DFT results

Crystal & Symmetry & Case & Method & Remark & Result \\
\hline
NiSi$_2$ & Fm$\bar{3}$m & beryllium impurity atoms dissolved, rich limits set by the pure elements or spontaneous vacancies, ignoring other compounds & PBEsol on r2SCAN geometries & not checked against measurements & activation energy for interstitial diffusion at equilibrium under Ni-rich conditions, referenced to the most stable site 4.37 eV; activation energy for interstitial diffusion at equilibrium under Si-rich conditions, referenced to the most stable site 3.70 eV \\
ZrB2 & P6/mmm & dissolved V, rich limits set by the pure elements or spontaneous vacancies, ignoring other compounds & RPBE on r2SCAN geometries & not checked against measurements; may not be converged with the cell's size; this route is in doubt & activation energy for interstitial diffusion at equilibrium under Zr-rich conditions, referenced to the most stable site 9.11 eV; activation energy for interstitial diffusion at equilibrium under B-rich conditions, referenced to the most stable site 12.10 eV \\
MoC & P-6m2 & dissolved In, rich limits set by the pure elements or spontaneous vacancies, ignoring other compounds & optB86b-vdW on r2SCAN geometries & not checked against measurements & activation energy for interstitial diffusion at equilibrium under Mo-rich conditions, referenced to the most stable site 8.85 eV; activation energy for interstitial diffusion at equilibrium under C-rich conditions, referenced to the most stable site 9.30 eV \\
TaN & P$\bar{6}$m2 & osmium impurity atoms dissolved, rich limits set by the pure elements or spontaneous vacancies, ignoring other compounds & r²SCAN & not checked against measurements & activation energy for interstitial diffusion at equilibrium under Ta-rich conditions, referenced to the most stable site 9.96 eV; activation energy for interstitial diffusion at equilibrium under N-rich conditions, referenced to the most stable site 12.62 eV \\
Mo$_2$C & Pbcn & tin impurity atoms dissolved, rich limits set by the pure elements or spontaneous vacancies, ignoring other compounds & RPBE on r2SCAN geometries & not checked against measurements & activation energy for interstitial diffusion at equilibrium under Mo-rich conditions, referenced to the most stable site 5.12 eV; activation energy for interstitial diffusion at equilibrium under C-rich conditions, referenced to the most stable site 5.39 eV \\
MoSi$_2$ & I4/mmm & indium impurity atoms dissolved, rich limits set by the pure elements or spontaneous vacancies, ignoring other compounds & r²SCAN & not checked against measurements; may not be converged with the cell's size; a lower, disordered structure isn't counted; this route is in doubt & activation energy for interstitial diffusion at equilibrium under Mo-rich conditions, referenced to the most stable site 7.78 eV; activation energy for interstitial diffusion at equilibrium under Si-rich conditions, referenced to the most stable site 7.07 eV \\
Ti & P6$_3$/mmc & ruthenium impurity atoms dissolved & PBEsol on r2SCAN geometries & the same calculation in r2SCAN missed its lab check & equilibrium E$_a$ for interstitial diffusion, from the ground-state site 1.57 eV \\
Ta$_4$N$_5$ & I4/m & osmium impurity atoms dissolved, rich limits set by the pure elements or spontaneous vacancies, ignoring other compounds & PBEsol on r2SCAN geometries & not checked against measurements & activation energy for interstitial diffusion at equilibrium under Ta-rich conditions, referenced to the most stable site 5.80 eV; activation energy for interstitial diffusion at equilibrium under N-rich conditions, referenced to the most stable site 6.99 eV \\
RuSi & Pm$\bar{3}$m & molybdenum impurity atoms dissolved, rich limits set by the pure elements or spontaneous vacancies, ignoring other compounds & optB86b-vdW on r2SCAN geometries & not checked against measurements; this route is in doubt & activation energy for interstitial diffusion at equilibrium under Ru-rich conditions, referenced to the most stable site 8.38 eV; activation energy for interstitial diffusion at equilibrium under Si-rich conditions, referenced to the most stable site 8.98 eV \\
TaSi$_2$ & P6$_2$22 & indium impurity atoms dissolved, rich limits set by the pure elements or spontaneous vacancies, ignoring other compounds & PBEsol on r2SCAN geometries & not checked against measurements & activation energy for interstitial diffusion at equilibrium under Ta-rich conditions, referenced to the most stable site 6.59 eV; activation energy for interstitial diffusion at equilibrium under Si-rich conditions, referenced to the most stable site 5.72 eV \\
MoN & Pnma & dissolved Re, rich limits set by the pure elements or spontaneous vacancies, ignoring other compounds & r²SCAN & not checked against measurements; the perfect host can distort, which makes this less sure; this route is in doubt & activation energy for interstitial diffusion at equilibrium under Mo-rich conditions, referenced to the most stable site 10.50 eV; activation energy for interstitial diffusion at equilibrium under N-rich conditions, referenced to the most stable site 11.53 eV \\
IrO$_2$ & P4$_2$/mnm & cobalt impurity atoms dissolved, rich limits set by the pure elements or spontaneous vacancies, ignoring other compounds & PBEsol on r2SCAN geometries & not checked against measurements & activation energy for interstitial diffusion at equilibrium under Ir-rich conditions, referenced to the most stable site 3.55 eV; activation energy for interstitial diffusion at equilibrium under O-rich conditions, referenced to the most stable site 6.20 eV \\
Ta2N & P-31m & dissolved Zn, rich limits set by the pure elements or spontaneous vacancies, ignoring other compounds & optB86b-vdW on r2SCAN geometries & not checked against measurements & activation energy for interstitial diffusion at equilibrium under Ta-rich conditions, referenced to the most stable site 4.41 eV; activation energy for interstitial diffusion at equilibrium under N-rich conditions, referenced to the most stable site 5.96 eV \\
TiSi$_2$ & Fddd & cadmium impurity atoms dissolved, rich limits set by the pure elements or spontaneous vacancies, ignoring other compounds & PBEsol on r2SCAN geometries & not checked against measurements & activation energy for interstitial diffusion at equilibrium under Ti-rich conditions, referenced to the most stable site 3.93 eV; activation energy for interstitial diffusion at equilibrium under Si-rich conditions, referenced to the most stable site 3.31 eV \\
Nb$_4$N$_3$ & I4/mmm & silicon impurity atoms dissolved, rich limits set by the pure elements or spontaneous vacancies, ignoring other compounds & RPBE on r2SCAN geometries & not checked against measurements & activation energy for interstitial diffusion at equilibrium under Nb-rich conditions, referenced to the most stable site 3.53 eV; activation energy for interstitial diffusion at equilibrium under N-rich conditions, referenced to the most stable site 4.81 eV \\
CoSi$_2$ & Fm$\bar{3}$m & iridium impurity atoms dissolved, rich limits set by the pure elements or spontaneous vacancies, ignoring other compounds & RPBE on r2SCAN geometries & not checked against measurements & activation energy for interstitial diffusion at equilibrium under Co-rich conditions, referenced to the most stable site 2.73 eV; activation energy for interstitial diffusion at equilibrium under Si-rich conditions, referenced to the most stable site 3.31 eV \\